DFT results

## surface reaction SiF2I* → SiF2* + I* on the Ni-terminated δ-Ni2Si(100) surface (axes b < a < c)
rev-vdW-DF2 results
remark: this method missed its lab check; a bond is so stretched that an adsorbate may be little more than its pieces
activation energy from the adsorbed reactant: 0.23 eV

## fluorine-on-oxygen substitutional defect in amorphous indium-gallium-zinc oxide (In:Ga:Zn molar ratio of 1:3:6), at an O site originally bonded to Ga at 1.87 Å, Ga at 1.92 Å, Zn at 2.02 Å, In at 2.42 Å, Fermi level at the conduction band minimum, against ½F2 and ½O2
HSE06 (relaxed in HSE06) results
remark: a learned potential made the glass; not checked against measurements; one site in one model; may include the glass's own relaxation; the ion has left its site, so it's more like an interstitial near a neutral vacancy
defect formation energy, q = -1: 0.63 eV

## Ga2O3 (gallium(III) oxide) in No. 12, β-gallia-type structure, axes b < c < a, β = 104°, in uniaxial strain normal to (100), lateral lattice held
r2SCAN results
remark: past the first instability in r2SCAN
in-plane normal stress along [010] at maximum stress (tension positive): 9.57 GPa
tension-positive in-plane direct stress at right angles to [010] at the highest stress reached: 9.13 GPa
smallest gallium–oxygen separation at maximum stress between atoms that were neighbours at zero strain: 1.86 angstrom
maximum Ga–O bond length at peak stress (bonds as defined in the unstrained crystal): 2.28 angstrom

## amorphous In-Ga-Zn-O (In:Ga:Zn = 1:2:1), In atom (bonded to 6 O; 3.74 Å from the defect) at an O vacancy (charge +2; the missing O was bonded to 3 Ga; nearest metals Ga at 2.0 Å, Ga at 2.1 Å, Ga at 2.2 Å, Zn at 2.7 Å and Zn at 3.1 Å)
r2SCAN results
remark: not checked against measurements; a learned potential made the glass; without the cell's charged background, about 0.2 eV higher per unit of positive charge; with the core hole its sign may differ
In 1s binding energy shift in the initial-state approximation, relative to the In mean in the pristine film: 0.07 eV
defect-induced initial-state shift in the In 1s binding energy of the same atom: -0.05 eV

## bare Si(001) slab with the (2×1) reconstruction, band of the antisymmetric P-H stretch of PH2 bonded to Ge (one mode per cell) at the reacting site after the step PH3(g) → PH2* + H* (at the two atoms of one dimer (bare Ge and bare Ge)), 2.4 nm² cell
r2SCAN+rVV10 results
remark: the product may have lower forms
⟨d⟩ of the stretching bonds: 1.424 angstrom
axial component of the bond's Cartesian interatomic force constant: 19.6 eV/Å²

## oxygen interstitial defect in a-In-Zn-O, In/Zn = 1/3, at a site where it rests at charge 0 as a peroxide ion, with O bonded to Zn at 1.98 Å, In at 2.18 Å, and O bonded to Zn at 1.94 Å, Zn at 2.08 Å, In at 2.27 Å, Fermi level at the conduction band minimum, against ½O2
HSE06 results
remark: a learned potential made the glass; not checked against measurements, and a related check on crystals missed; one site in one model; includes a lasting rearrangement of the glass
defect formation energy, q = 0: 0.89 eV

## body-centered cubic niobium metal, r2SCAN structure
r2SCAN results
ballistic-limit conductance per cross-sectional area, current crossing the (001) plane: 1.93 ×10¹⁵ S/m²
ballistic-limit conductance per cross-sectional area, current crossing the (110) plane: 1.87 ×10¹⁵ S/m²
ballistic-limit conductance per cross-sectional area, current crossing the (111) plane: 1.87 ×10¹⁵ S/m²

## an isolated pair of neutral Br and Ba atoms, lowest electronic state found, head-on collision, by centre-of-mass energy
scalar-relativistic LDA results
remark: not checked against measurements
minimum internuclear distance at a collision energy of 1000 eV: 0.689 angstrom
minimum internuclear distance at a collision energy of 3000 eV: 0.4843 angstrom

## Ir (iridium) in No. 225, Re substituting for Ir at the (111) coherent twin boundary
r2SCAN results
remark: not checked against measurements; the reference site may not be converged
segregation energy at the site closest to the fault plane (negative = bound): -0.094 eV

## Pt4BaGe12 in No. 204
r2SCAN results
unit-cell parameter a: 8.717 angstrom
lab value: a = 8.693 Å (skutterudite)

## unsupported 5-cation-layer HfO2 (111) slab cleaved from the monoclinic P21/c phase, with 1 × (3 O replaced by 2 N) on each face per 49 Å² cell
one-shot HSE06 on r2SCAN+rVV10 orbitals and geometries results
remark: this method missed its lab check; the k-mesh can miss a band edge
E_vac − E_VBM(bulk) averaged over both surfaces: 7.38 eV

## SiGe (space group F-43m) doped with 2.2×10²⁰ cm⁻³ Ga occupying 0.926% of the Si sublattice, ordered alloy, periodic array of neutral dopants, at the undoped r2SCAN lattice, no spin-orbit coupling
r2SCAN results
remark: not checked against measurements
dopant-induced VB edge shift (host-core reference): 0.042 eV
spectral weight PKm(k) of the valence band edge state: 97 %
proportion of the VBM wavefunction residing on Ga: 1.4 %
host-core-aligned shift of the conduction band minimum (CBM) with doping: 0.017 eV
Bloch spectral weight of the CB edge: 99 %
Ga contribution to the conduction band minimum: 0.3 %

## amorphous In-Ga-Zn-O (In:Ga:Zn = 3:1:2), Ga atom (bonded to 4 O; 3.42 Å from the defect) at an O vacancy holding two H (charge +2; as one H on metal and a hydroxyl; the missing O was bonded to 1 In, 1 Ga and 2 Zn; nearest metals Zn at 1.7 Å, Ga at 2.0 Å, Zn at 2.1 Å, In at 3.0 Å and Ga at 3.4 Å)
LAK on r2SCAN geometries results
remark: such values missed their lab check; a learned potential made the glass; includes a lasting rearrangement of the glass
nuclear quadrupole coupling constant C_Q of ⁷¹Ga: -14.2 MHz

## O2 interstitial in amorphous In2O3, at a site beside a void where it rests at charge 0 as a triplet O2 molecule, with O bonded to no metal, and O bonded to no metal, Fermi level at the conduction band minimum, against O2 gas
r2SCAN results
remark: a learned potential made the glass; not checked against measurements, and a related check on crystals missed; without dispersion; one site in one model; in a larger cell the conduction band may take its electrons
defect formation energy, q = -1: 0.30 eV
defect formation energy, q = -2: 0.67 eV

## reaction Ti(N(CH3)2)(NH2)(Cp)* + H* → Ti(NH2)(Cp)* + HN(CH3)2* on N/Ti-terminated TiN(100)
harmonic transition-state theory on r2SCAN+rVV10//rev-vdW-DF2 results
remark: the same calculation in rev-vdW-DF2 missed its lab check on barriers; the saddle is only one stage's, and another may be higher; DFT didn't follow the whole path
log10 k_fwd (s⁻¹ per site, unit coverages) at 200 °C: -3.7
log10 k_fwd (s⁻¹ per site, unit coverages) at 300 °C: -0.8
log10 k_fwd (s⁻¹ per site, unit coverages) at 400 °C: 1.2
base-10 logarithm of the per-site reverse rate constant in s⁻¹ at 300 °C and unit coverages: 3.7

## formation of cyclo[CCHCHCHCH]* and H* from a chemisorbed Cp ligand on Rh(111)
rev-vdW-DF2 results
remark: not checked against measurements
surface reaction energy ΔE, each adsorbate in its own cell: 0.69 eV

## gas-phase dissociative attachment (e + BH2(NH2) → NH2⁻ + BH2)
r2SCAN-D4//ωB97X-D3(BJ) results
remark: not checked against measurements
thermodynamic energy threshold E_thr at 0 K: 5.25 eV

## HfF4(100) plus one HfF4 unit, reaction Hf* + F* + SiH4(g) → HfH* + SiH3F(g) at the added Hf atom (originally bonded to 6 F), 1.52 nm² cell
RPBE//r2SCAN+rVV10 results
remark: not checked against measurements
reaction energy ΔE for taking up the ligand: 1.37 eV

## a single Co adatom on monolayer WS2
PBEsol results
remark: the same calculation in r2SCAN+rVV10 missed its lab check on barriers
adatom migration barrier for hopping in the most favorable direction: 0.992 eV

## amorphous In-Ga-Zn-O (In:Ga:Zn = 1:4:1), Ga atom (bonded to 5 O at 1.87 to 2.15 Å), defect-free, quenched sample 1
HSE06 on r2SCAN geometries results
remark: such values missed their lab check; a learned potential made the glass
nuclear quadrupole coupling constant C_Q of ⁷¹Ga: 15.1 MHz

## missing O atom near the interface of amorphous HfO2 with amorphous InGa3Zn2O8, 3.0 Å into the amorphous HfO2 from interface 2, at a site bonded to 3 Hf
r2SCAN results
remark: one site in one model; shallow levels aren't counted; a lower structure may be missing
equilibrium charge state over the entire bandgap of amorphous InGa3Zn2O8: 2 e

## CH3CH2CH2C surface species on a CoSi2(111) slab with silicon termination
rev-vdW-DF2 results
net Bader charge of the adsorbate: -0.77 e
adsorption-induced work function change at a coverage of one adsorbate per 1.12 nm²: -0.61 eV
largest harmonic frequency of the adsorbed species: 3010 1/cm

## tetragonal P42/nmc phase of HfO2 with La (6.25% of cation sites) and Y (6.25% of cation sites), charge-balanced by vacancies on 3.12% of the O sublattice, stress-free, one quasi-random Hf28La2Y2O62 cell
r2SCAN+rVV10 results
remark: the tetragonal cell is distorted, and is tetragonal only on average
mean Bader charge on La atoms: 2.15 e
mean Bader charge on Hf atoms: 2.73 e
mean Bader charge on Y atoms: 2.26 e
mean Bader charge on O atoms: -1.37 e

## low-density a-InGaZnO4 (ρ = 5.53 g/cm³), O atom (neighbours Zn at 1.88 Å (which has 4 O), In at 2.06 Å (5 O), In at 2.13 Å (6 O); 3.4 Å from the defect) at an O vacancy (charge +1; the missing O was bonded to 2 In and 1 Ga; nearest metals Ga at 1.3 Å, In at 1.9 Å, In at 2.7 Å, Ga at 3.3 Å and Zn at 3.6 Å)
r2SCAN results
remark: not checked against measurements; a learned potential made the glass; this form is never the stable one in HSE06
contact hyperfine parameter for O-17: -30.3 MHz
¹⁷O hyperfine principal value (smallest in magnitude): -20.4 MHz
oxygen-17 principal hyperfine parameter A of intermediate magnitude: -20.5 MHz
largest-magnitude ¹⁷O A-tensor principal component: -49.9 MHz

## one V atom on free-standing single-layer h-BN with a tetravacancy (one N and its three neighbours) having 6 H-terminated rim atoms, one H each, where it lands, in a periodic sheet of 74 atoms
r2SCAN+rVV10 results
ε_HOMO relative to E_vac on the atom's side: -3.00 eV
LUMO energy referenced to vacuum at the atom-bearing face: -1.90 eV

## OH-terminated amorphous SiO2 (4.1 OH nm⁻²), HfCl4 adsorbed on a full inhibitor layer of HCOOH (bound by HCOOH + OH* → CHO2* + H2O; 4.1 per nm²), 1.45 nm² cell
optB88-vdW//r2SCAN+rVV10 results
remark: not checked against measurements; one patch of a glass that a learned potential made; the slab has a lower form
molecular adsorption energy (negative if bound): -1.27 eV

## 4H-silicon carbide in No. 186, F–vacancy complex (FC–VSi), 4H polytype, charge -2, spin 1/2, on the hexagonal site of Si and the quasi-cubic site of C, about C1 symmetry, nucleus: C with 3 Si at 1.83 to 1.84 Å, with the most spin
HSE06 results
A(¹³C) principal value (smallest in magnitude): 62.8 MHz
A(¹³C) principal value (second largest in magnitude): 62.9 MHz
largest-magnitude principal value of the ¹³C hyperfine tensor: 246 MHz
core polarisation term of the ¹³C isotropic HFCC: -70.1 MHz

## interstitial F in an amorphous SiO2 stack with Ru(0001) electrodes on both sides and 1.1 extra O per nm², 1.7 Å from the electrode's outer plane at interface 1, 10.5×10¹³ per cm²
r2SCAN results
remark: one site in one model
ΔN_Bader of the electrode due to the defect (positive for electrons gained): -0.65
nearest-neighbour distance of the F atom (F–Ru): 2.25 angstrom
Bader charge on F: -0.68 e

## W_n cluster (n = 4) adsorbed on a 1T-phase HfS2 monolayer, unreacted with the surface
rev-vdW-DF2 results
remark: the same calculation in r2SCAN+rVV10 missed its lab check; rests on an intact structure that is metastable against reacting with the surface; the flat form isn't level
energy of the heaped or upright form less the flat-lying form: -0.25 eV

## amorphous Al2O3 between TiN(001) electrodes with 5.2 more O per nm², N atom (bonded to 5 Ti at 2.04 to 2.16 Å; 4.0 Å from the defect's centre; in the electrode's outer plane) at Y on Al's site (3.6 Å into the amorphous Al2O3 from the electrode's outer plane) in a stack
PBEsol ΔSCF on r2SCAN geometries results
remark: atoms' shifts narrowly missed their lab check; one small model of the interface; the stack has a lower, rebuilt form; includes a wider rearrangement of the stack; atoms move off their sites
change in the same atom's N 1s binding energy on introducing the defect: -0.13 eV
initial-state contribution to the N 1s core-level shift relative to the same atom without the defect: -0.11 eV
final-state contribution to the N 1s core-level shift relative to the same atom without the defect: -0.02 eV

## amorphous In-Ga-Zn-O (In:Ga:Zn = 5:1:3), In atom (with a share of the trapped electrons; neighbours O at 2.09, 2.12 and 2.24 Å; nearest metal In at 2.98 Å; 1.62 Å from the defect) at an O vacancy (charge 0; the missing O was bonded to 2 In, 1 Ga and 1 Zn; nearest metals In at 1.6 Å, In at 2.0 Å, Zn at 2.5 Å, Ga at 2.8 Å and Zn at 3.6 Å)
r2SCAN ΔSCF results
remark: not checked against measurements; a learned potential made the glass
In 3d binding energy relative to the average for indium in the defect-free film: -0.56 eV

## amorphous indium-zinc oxide (5:1 In:Zn), O atom (neighbours Zn at 1.88 Å (which has 4 O), Zn at 1.97 Å (4 O), In at 2.06 Å (4 O); H at 2.29 Å; 2.29 Å from the defect) with the most spin in its sphere at interstitial H (charge 0; as H on metal; nearest metals Zn at 1.7 Å, In at 2.1 Å, In at 3.0 Å, In at 3.1 Å and In at 3.2 Å)
LAK on r2SCAN geometries results
remark: a learned potential made the glass; the structure isn't a minimum in HSE06; this form is never the stable one in HSE06
contact hyperfine parameter for O-17: -56.0 MHz
¹⁷O hyperfine principal value (smallest in magnitude): -5.0 MHz
oxygen-17 principal hyperfine parameter A of intermediate magnitude: -6.0 MHz
largest-magnitude ¹⁷O A-tensor principal component: -157 MHz